We ran r2SCAN+rVV10 on Sn3Au in I-42m and found that its modulus of rigidity (G) is 19 GPa and its E is 51 GPa.